Computed values

Within RPBE//r²SCAN+rVV10, an inhibitor layer of 1-hexene (bound by BuCHCH2 → C6H11* + ½ H2) on clean TiN(100) (supercell area of 1.78 nm²) (remark: r2SCAN+rVV10 missed its lab check on layers' densities and losses; its electronic state is in doubt; the full layer is unfavourable at 200 °C and 100 Pa; this layer may not form) is found to have a saturation coverage, until sites run out or further molecules gain over 0.5 eV less than the first of 2.2 molecules per nm².